Simulation summary

r2SCAN meta-GGA run on Ba2Pt2Au in Immm finished: stiffness coefficient c11 = 116 GPa, stiffness coefficient c12 = 67.0 GPa, stiffness coefficient c13 = 42.8 GPa, stiffness coefficient c22 = 119 GPa, stiffness coefficient c23 = 44.4 GPa, stiffness coefficient c33 = 96.6 GPa